Calculated properties

Crystal, System, Functional, Remark, E(pre-reaction complex) − E(surface) − E(gas-phase reactant) [eV], ΔE from infinitely separated reactants to infinitely separated products [eV], Reaction energy from separated reactants to separated products at the most favorable site found [eV], Relative energy of the adsorbed product state before desorption (separated reactants = 0) [eV], Energy change on desorption of the product molecule (adsorbed → gas) [eV]
α-cristobalite SiO2(101) surface with 4.9 single silanol groups/nm², "reaction O-Ti(OEt)3* + H2O → O-Ti(OH)(OEt)2* + EtOH (co-reactant's ligand exchange; following O-H* + Ti(OEt)4 → O-Ti(OEt)3* + EtOH; the grafted Ti is bonded to one O of the surface), computational cell spanning 1.63 nm^2", RPBE//r2SCAN+rVV10, not checked against measurements, -0.28, -0.09, -0.14, -0.08, -0.01